* AgSeO3 (space group P2_1/m): r²SCAN (remark: doubtful: it includes the strain energy of another functional's geometry) enthalpy of formation -0.42 eV atom⁻¹
* intermetallic Y12AlSn3 (space group P4/mmm): SevenNet-0 (machine-learned potential) enthalpy of formation -0.39 eV atom⁻¹